Calculated properties

[transition-state theory on HSE06-D3(BJ)//r2SCAN+rVV10 (no better than guessing on published processes)] Si0.5Ge0.5(100)-(2×1), with one Cl on each dimer atom versus amorphous Al2O3 with 7.2 OH per nm², initial uptake of SiH2Cl2 with no inhibitor, precursor pressure of 10 Pa (remark: r2SCAN+rVV10 missed its lab check on sticking probabilities; first steps on ideal surfaces, not a film's selectivity; one patch of a glass that a learned potential made; the limits are for a further step that takes 1 s or no time; the slab has a lower form; this approach missed its lab check on selectivity; uptake on Al2O3 may be too high; uptake on Cl-terminated SiGe may be too low): lower limit of the log10 uptake rate ratio (Cl-terminated SiGe to Al2O3) at 400 °C = -26.1, lower limit of the log10 uptake rate ratio (Cl-terminated SiGe to Al2O3) at 500 °C = -24.9, lower limit of the log10 uptake rate ratio (Cl-terminated SiGe to Al2O3) at 600 °C = -23.9, upper limit of log10(uptake rate on Cl-terminated SiGe / uptake rate on Al2O3) at 400 °C = -12.3, upper limit of log10(uptake rate on Cl-terminated SiGe / uptake rate on Al2O3) at 500 °C = -11.2, upper limit of log10(uptake rate on Cl-terminated SiGe / uptake rate on Al2O3) at 600 °C = -10.2